| Formula | Case | Theory | Remark | Peak total electron-impact ionisation cross-section [Å²] | Electron energy at the peak of the ionisation cross section [eV] |
|---|---|---|---|---|---|
| gaseous LaF | name: lanthanum monofluoride | binary-encounter-Bethe (BEB) theory on Hartree-Fock orbitals with an ωB97M-V threshold | not checked against measurements; its ionization threshold is unsure; Hartree-Fock's electronic state may differ from DFT's; spin-contaminated | 8.47 | 46 |